{"formula": "Sr3Ge2O7", "sg": "I4/mmm, No. 139", "xc": "r²SCAN+rVV10", "mass per unit volume [g/cc]": 5.98, "energy relative to the most stable decomposition products [meV/atom]": 46, "atomization energy per atom [eV per atom]": 5.49}